Computed values

According to r2SCAN+rVV10, CuMg2I2Br3 (P21/m) has a m*_DOS,e of 0.32 m_0, an effective electron mass mn* in the direction of lowest mass of 0.30 m_0, a largest principal value of the conduction-band effective mass tensor of 0.39 m_0, a CB to CB+1 separation ΔE at the CBM k-point of 0.90 eV, a hole density-of-states effective mass of 2.27 m_0 and a smallest principal effective mass of holes of 0.40 m_0. At the r2SCAN+rVV10 level, Bi2Zn5S8 (P-4m2) shows a m*_DOS,e of 1.27 m_0, an effective electron mass mn* in the direction of lowest mass of 0.24 m_0, a CB to CB+1 separation ΔE at the CBM k-point of 0.28 eV, a hole density-of-states effective mass of 4.38 m_0, a smallest principal effective mass of holes of 1.60 m_0 and a splitting between the top two valence bands at the VBM of 0.00 eV. According to r2SCAN+rVV10, ordered ZrI₁.₅Br₀.₅ (Pmn2₁, #31) has a m*_DOS,e of 5.07 m_0, an effective electron mass mn* in the direction of lowest mass of 0.44 m_0, a CB to CB+1 separation ΔE at the CBM k-point of 0.00 eV, a hole density-of-states effective mass of 1.37 m_0, a smallest principal effective mass of holes of 0.84 m_0 and a hole effective mass in the heaviest direction of 1.13 m_0. At the r2SCAN+rVV10 level, SnHfS₃ (Cmc2₁, #36) shows a m*_DOS,e of 2.89 m_0, an effective electron mass mn* in the direction of lowest mass of 0.37 m_0, a largest principal value of the conduction-band effective mass tensor of 5.02 m_0, a CB to CB+1 separation ΔE at the CBM k-point of 0.12 eV, a hole density-of-states effective mass of 1.87 m_0 and a smallest principal effective mass of holes of 0.69 m_0. According to r2SCAN+rVV10, In₄N₂S₃ (C2/m, #12) has a m*_DOS,e of 0.12 m_0, an effective electron mass mn* in the direction of lowest mass of 0.12 m_0, a largest principal value of the conduction-band effective mass tensor of 0.14 m_0, a CB to CB+1 separation ΔE at the CBM k-point of 2.21 eV, a hole density-of-states effective mass of 3.84 m_0 and a smallest principal effective mass of holes of 0.46 m_0. According to r²SCAN, FeSe (P4/nmm, #129) has a m*_DOS,e of 7.188 m_0, an effective electron mass mn* in the direction of lowest mass of 2.082 m_0, a largest principal value of the conduction-band effective mass tensor of 6.404 m_0, a CB to CB+1 separation ΔE at the CBM k-point of 0.24 eV, a hole density-of-states effective mass of 4.086 m_0 and a smallest principal effective mass of holes of 1.404 m_0. According to r2SCAN+D4, HfPI (Pmmn) has a m*_DOS,e of 4.11 m_0, a minimum energy separation to the next conduction band for states near the CBM of 0.00 eV, an effective electron mass mn* in the direction of lowest mass of 0.66 m_0, a largest principal value of the conduction-band effective mass tensor of 2.96 m_0, a CB to CB+1 separation ΔE at the CBM k-point of 1.13 eV and a hole density-of-states effective mass of 0.29 m_0. At the r2SCAN+rVV10 level, MgLaAsI₂ (P3m1, #156) shows a m*_DOS,e of 2.18 m_0, an effective electron mass mn* in the direction of lowest mass of 0.78 m_0, a largest principal value of the conduction-band effective mass tensor of 1.32 m_0, a CB to CB+1 separation ΔE at the CBM k-point of 1.18 eV, a hole density-of-states effective mass of 3.22 m_0 and a smallest principal effective mass of holes of 0.61 m_0.